Q: What does r²SCAN+rVV10 give for C₉H₁₀BF₃N₃P in P2₁, #4?
A: The main component V_zz of the EFG tensor at B is -0.71 ×10²¹ V/m², the boron electric field gradient (EFG) asymmetry parameter is 0.07, the magnitude of C_Q(B) is 0.700 MHz, the highest nuclear quadrupole resonance frequency of boron is 0.350 MHz, the main component V_zz of the EFG tensor at P is -13.5 ×10²¹ V/m² and the phosphorus electric field gradient (EFG) asymmetry parameter is 0.73.

Q: What does DFT-r2SCAN give for YCoGe2 in Immm?
A: The ρλ product along the least favorable axis is 72.7 ×10⁻¹⁶ Ω m².

Task: estimate the DFT-r2SCAN result for MgTa₂N₄ in Cmcm, #63.
Answer: stiffness coefficient c44 130 GPa, stiffness coefficient c55 62.8 GPa and stiffness coefficient c66 30.7 GPa

Task: estimate the DFT-r2SCAN result for Zr₄SnC₂S in P-6m2, #187.
Answer: ε′(633 nm) -0.92 and imaginary permittivity ε″ at 633 nm 15

Task: estimate the DFT-r2SCAN result for Ti2NiPd9 in P4/mmm.
Answer: main component V_zz of the EFG tensor at Ti -0.22 ×10²¹ V/m², titanium electric field gradient (EFG) asymmetry parameter 0.08, magnitude of C_Q(Ti) 1.34 MHz, highest nuclear quadrupole resonance frequency of titanium 0.286 MHz, main component V_zz of the EFG tensor at Ni 2.36 ×10²¹ V/m² and nickel electric field gradient (EFG) asymmetry parameter 0.77

Task: estimate the r²SCAN+rVV10 result for Cs₂Ce₂YS₆ in C2/m, #12.
Answer: computed E_CBM − E_VBM in the gapped spin channel 2.43 eV

Q: What does DFT-r2SCAN give for Sc₅O₆ in C2/m, #12?
A: The ρλ product along the least favorable axis is 16.1 ×10⁻¹⁶ Ω m².

Task: estimate the DFT-HSE06 result for Co₂PdNb₄Se₁₂ in C2/m, #12.
Answer: computed electronic band gap 0.00 eV

Q: What does DFT-r2SCAN give for FeCo₂Al₄ in I4/mmm, #139?
A: The imaginary dielectric function ε_2 (interband only) at 0.5 eV is 35, the imaginary dielectric function ε_2 (interband only) at 0.75 eV is 44, the imaginary dielectric function ε_2 (interband only) at 1 eV is 46, the imaginary dielectric function ε_2 (interband only) at 1.25 eV is 37, the imaginary dielectric function ε_2 (interband only) at 1.5 eV is 31 and the imaginary dielectric function ε_2 (interband only) at 2 eV is 15.

Q: What does r²SCAN+rVV10 give for C₁₇H₂₁NO in P-1, #2?
A: The electron effective mass at 2° from the a axis is 1.3 mₑ and the electron effective mass at 6° from the b axis is 3.6 mₑ.

Q: What does r²SCAN+rVV10 give for CoNbTe₂ in Cmce, #64?
A: The cobalt 3d occupation number per atom is 7.9, the occupied Co 3d band centre relative to E_F is -2.21 eV, the niobium 4d occupation number per atom is 4.4, the occupied Nb 4d band centre relative to E_F is -2.79 eV, the tellurium 5s occupation number per atom is 1.8 and the occupied Te 5s band centre relative to E_F is -11.86 eV.

Q: What does r²SCAN+U shifted to the HSE06 gap give for Na4MgNi4O10 in P1?
A: The n_∞ is 2.35, the high-frequency dielectric constant is 5.52, the real refractive index (589 nm) is 2.73, the long-wavelength birefringence is 0.416, the double refraction for 589 nm light is 0.771 and the direct optical absorption onset E_onset at 1 μm⁻¹ is 2.08 eV.

Q: What does DFT-r2SCAN give for La₂Pt₃AgAs₄ in P-4m2, #115?
A: The imaginary dielectric function ε_2 (interband only) at 3 eV is 13 and the imaginary dielectric function ε_2 (interband only) at 5 eV is 8.3.

Task: estimate the r²SCAN+rVV10 result for CdIn₂Te₄ in I-42m, #121.
Answer: in-plane (ab) hole effective mass 0.44 mₑ and hole effective mass along c 0.58 mₑ

Q: What does DFT-r2SCAN give for VCrNi₆ in Pmm2, #25?
A: The average Bader volume per V atom is 9.1 Å^3, the average Bader volume per Cr atom is 9.6 Å^3 and the average Bader volume per Ni atom is 11.4 Å^3.

Q: What does DFT-r2SCAN give for Pt₆CuAl in P4/mmm, #123?
A: The platinum 5d density of states at the Fermi energy per eV per platinum atom is 0.94, the copper 3d density of states at the Fermi energy per eV per copper atom is 0.44 and the aluminum 3p density of states at the Fermi energy per eV per aluminum atom is 0.14.

Task: estimate the DFT-r2SCAN result for Ba₂Pd₃InGa₄ in P-4m2, #115.
Answer: magnitude of C_Q(In) 112 MHz and highest nuclear quadrupole resonance frequency of indium 18.6 MHz

Task: estimate the DFT-r2SCAN result for BaAg₂SiO₄ in I-42m, #121.
Answer: D_calc 6.29 g/cc

Q: What does DFT-r2SCAN give for YNi4Al8 in I4/mmm?
A: The ratio of absorption cross-section to particle volume for a small sphere suspended in water at wavelengths of 400 to 700 nm is 13 μm²/μm³ and the ratio of absorption cross-section to particle volume for a small sphere suspended in water at wavelengths of 700 to 1350 nm is 5.6 μm²/μm³.

Task: estimate the r²SCAN+rVV10 result for LaMgTe₂ in Amm2, #38.
Answer: ω_p 0.71 eV, v_F,rms 2.28 ×10⁵ m/s, resistivity–mean free path product (ρλ) 244 ×10⁻¹⁶ Ω m², lowest Drude plasma frequency 0.27 eV, Drude plasma energy (maximum over directions) 0.85 eV and resistivity scaling figure of merit ρλ for the best axis 170 ×10⁻¹⁶ Ω m²

Q: What does r²SCAN+rVV10 give for KBiCdBr₆ in P-31c, #163?
A: The magnitude of C_Q(Bi) is 5.32 MHz, the highest nuclear quadrupole resonance frequency of bismuth is 0.887 MHz, the main component V_zz of the EFG tensor at Cd is -0.31 ×10²¹ V/m², the cadmium electric field gradient (EFG) asymmetry parameter is 0.00, the main component V_zz of the EFG tensor at Br is -19.5 ×10²¹ V/m² and the bromine electric field gradient (EFG) asymmetry parameter is 0.67.

Q: What does r²SCAN+rVV10 give for C₂H₈N₂S₂Zn₂ in Pbca, #61?
A: The formation energy is -0.42 eV per atom.

Q: What does DFT-HSE06 give for C₅H₇N₅O₂S in P2₁/c, #14?
A: The computed electronic band gap is 4.13 eV.

Task: estimate the r²SCAN+rVV10 result for BaBiSb in P2₁/m, #11.
Answer: magnitude of C_Q(Bi) 921 MHz, highest nuclear quadrupole resonance frequency of bismuth 153 MHz, main component V_zz of the EFG tensor at Sb -46.8 ×10²¹ V/m², antimony electric field gradient (EFG) asymmetry parameter 0.20, magnitude of C_Q(Sb) 615 MHz and highest nuclear quadrupole resonance frequency of antimony 183 MHz

Q: What does DFT-r2SCAN give for Sc3RhGa2AlGe2 in Amm2?
A: The unscreened free-electron (Drude) plasma energy is 2.77 eV, the minimum unscreened ħω_p over polarizations is 2.69 eV, the lowest plasmon excitation energy is 16.10 eV, the solar absorptivity of the opaque material is 51 %, the luminous transmittance T_lum for a 10 nm thin film is 22 % and the width of the hyperbolic region is 0.00 eV.

Q: What does r²SCAN+rVV10 give for Sr₅Sn₂Te₂ in Cmce, #64?
A: The valence-band separation E_v1 − E_v2 is 0.00 eV.

Q: What does r²SCAN+rVV10 give for Tl₃YBi₂Se₆ in C2/m, #12?
A: The thallium 6s occupation number per atom is 1.9, the centroid of the occupied Tl 6s PDOS (E_VBM = 0) is -4.68 eV, the thallium 6p occupation number per atom is 1.0, the yttrium 4d occupation number per atom is 1.7, the bismuth 6s occupation number per atom is 2.0 and the centroid of the occupied Bi 6s PDOS (E_VBM = 0) is -10.42 eV.

Task: estimate the DFT-r2SCAN result for Mg₂Fe₃Sn in R-3m, #166.
Answer: magnitude of the Fe spin magnetic moment with spin-orbit coupling 2.74 μ_B

Task: estimate the DFT-r2SCAN result for RuZnSi4 in I4/mcm.
Answer: formation energy -0.15 eV per atom

Q: What does DFT-r2SCAN give for Zr₃Ti₃SiAs₂ in P-62m, #189?
A: The zirconium 4d density of states at the Fermi energy per eV per zirconium atom is 0.39, the titanium 3d density of states at the Fermi energy per eV per titanium atom is 0.49, the silicon 3p density of states at the Fermi energy per eV per silicon atom is 0.041, the arsenic 4s density of states at the Fermi energy per eV per arsenic atom is 0.002 and the arsenic 4p density of states at the Fermi energy per eV per arsenic atom is 0.034.

Task: estimate the DFT-r2SCAN result for Sr₂Cu₃GaGe₄ in P-4m2, #115.
Answer: absorptive part ε_2 of the interband dielectric function averaged from 800 to 2500 nm 21

Task: estimate the r²SCAN+rVV10 result for TlZnI3 in P1.
Answer: thallium 6s occupation number per atom 2.0, centroid of the occupied Tl 6s PDOS (E_VBM = 0) -3.98 eV, thallium 6p occupation number per atom 0.9, zinc 3d occupation number per atom 10, centroid of the occupied Zn 3d PDOS (E_VBM = 0) -6.25 eV and iodine 5p occupation number per atom 5.4